DFT results

low-density non-crystalline InGaZnO4 (mass density 5.24 g/cm³), Zn atom (bonded to 4 O; 3.76 Å from the defect) at interstitial H (charge +1; as a hydroxyl; nearest metals Ga at 2.3 Å, Zn at 2.6 Å, Zn at 2.8 Å, Ga at 3.3 Å and In at 3.5 Å)
functional: r2SCAN
remark: not checked against measurements; a learned potential made the glass; without the cell's charged background, about 0.2 eV higher per unit of positive charge; with the core hole its sign may differ
initial-state Zn 1s binding energy relative to the average for zinc in the defect-free film: -0.27 eV
initial-state contribution to the Zn 1s binding energy shift, referenced to the same atom with no defect present: 0.18 eV